{"compound": "TiOI2", "space_group": "Imm2", "method": "optB86b-vdW", "volume [Å³ per atom]": 26}